With PET-OMat-S (machine-learned potential), we obtain for monoclinic V2Ga2O7 (space group C2/m) (remark: without LO-TO splitting) a highest zone-center phonon of 851 cm-1. Calculations on the Zn_Ge defect in tetragonal ZrNi2Ge2 (space group I4/mmm) (site fraction 1/10) with r2SCAN+rVV10+SOC yield a density of states within about 0.4 eV of the Fermi level of 0.674 states/eV per atom.